Simulation summary

transition-state theory on optB88-vdW//r²SCAN+rVV10 predicts that the reaction MoOCl3* + H2 → MoHOCl2* + HCl on N-MoOCl3* on AlN(0001) (surface Al terminated by 75% NH2 and 25% NH3), formed by reaction of MoOCl4 with N-H* and elimination of HCl (at a gas pressure of 10 Pa, in a 1.00 nm² simulation cell) (remark: not checked against measurements; the polar slab has an unscreened field; the precursor's own reaction is doubtful; the reference surface relaxed to a lower form) has a log10(net TOF / s⁻¹) at 150 °C, without competing reactions of -11.4, a log10(net TOF / s⁻¹) at 250 °C, without competing reactions of -8.1, a log10(net TOF / s⁻¹) at 350 °C, without competing reactions of -6.0 and a log10(net TOF / s⁻¹) at 450 °C, without competing reactions of -4.5.
rev-vdW-DF2//r²SCAN+rVV10 gives the removal of one surface atom as Mo(g) on clean Mo(100) surface after uptake of 5.1 S atoms/nm² (lateral cell area of 0.79 nm²) (remark: not checked against measurements; an upper bound; r2SCAN+rVV10's magnetism here may be an artefact) an energy of removal at the most favourable site found, using surface ligands where any are needed of 7.26 eV.
B2GP-PLYP-D3(BJ)//ωB97X-D3(BJ) gives the reaction RuO2F2(g) + e⁻ → RuO2F⁻(g) + F(g) (remark: not checked against measurements) a thermochemical threshold at 0 K of 0.26 eV.
transition-state theory on r²SCAN+rVV10 predicts that the reaction O-H* + Ru(EtCp)2 → O-Ru(EtCp)* + EtCpH (Ru(EtCp)2 = bis(ethylcyclopentadienyl)ruthenium) at a full inhibitor layer of acetic acid (bound by AcOH + OH* → C2H3O2* + H2O; 6.7 per nm²), less one molecule per cell, on amorphous HfO2 with 6.7 OH per nm² (1.19 nm² cell, gas at 10 Pa) (remark: not checked against measurements; a surface atom is drawn up, over an unknown barrier; an unconfirmed saddle; one patch of a glass that a learned potential made; other bonds change too; with estimated vibrations) has a log10(k_rev/s⁻¹) at 250 °C of 7.9.
transition-state theory on r²SCAN+rVV10 predicts that tetrakis(dimethylamido)hafnium adsorbed on a full inhibitor layer of acetic acid (bound by AcOH → C2H3O2* + ½ H2; 6.7 per nm²), less one molecule per cell, on Cu(111) (clean surface) (at a gas pressure of 10 Pa, in a 1.48 nm² simulation cell) (remark: not checked against measurements; with estimated vibrations) has a log₁₀ of the equilibrium fractional surface coverage of the undissociated molecule at 250 °C, reactions excluded of -7.5.
ωB97M-V/SMD//B3LYP-D4 gives the aqueous cleavage of the Ge-Si bond of Ge(OSiH3)2(SiH3)-SiH3 (a cluster model of SiGe under its native oxide) by F⁻ (extra explicit waters: 3, etchant: 1 M, mechanism: associative) (remark: this method missed its lab check) a relative Gibbs energy of the pre-reactive complex (25 °C, separated reactants as zero) of 8.5 kJ mol⁻¹, a relative Gibbs energy of intermediate 1 (adduct, 25 °C, separated reactants = 0) of 16.2 kJ mol⁻¹, a Gibbs energy of the second transition state relative to the separated reactants (Ge-O forms and Ge-Si breaks, 25 °C) of 130.3 kJ/mol, a Gibbs free energy of the second intermediate (bond cleaved, new group on the central atom) relative to the separated reactants at 25 °C of 125.4 kJ mol⁻¹ and a Gibbs energy ΔG of the post-reactive complex relative to the reactants at infinite separation (25 °C) of -17.7 kJ mol⁻¹.
optB88-vdW//rev-vdW-DF2 gives the reaction H2* → 2 H* on Al-terminated θ-CuAl2(001) precovered with 8.2 CH3 per nm² (simulation cell of 1.46 nm² in the surface plane) (remark: not checked against measurements) an energy of reaction with all species adsorbed separately of -0.38 eV.
r²SCAN + spin-orbit coupling + Boltzmann transport with a constant mean free path gives intermetallic SrHgSn in P63mc (r2SCAN-optimized geometry) (remark: the same calculation in r2SCAN missed its lab check; its Fermi surface is small, so slight doping could change this greatly) a low-field Hall coefficient R0 for H ∥ a at T = 295 K of -39.1 ×10⁻¹⁰ m³/C, a low-field ordinary Hall coefficient RH at 295 K for B ∥ c of -154 ×10⁻¹⁰ m³/C and an orientationally averaged weak-field ordinary Hall coefficient at 295 K of -77.4 ×10⁻¹⁰ m³/C.